DFT results

the RPA on a reaction (on r2SCAN's orbitals) gives La<sub>3</sub>Au<sub>4</sub> [R-3, rhombohedral] an energy released by reactive uptake of N<sub>2</sub> in the random-phase approximation of 3.62 eV per molecule.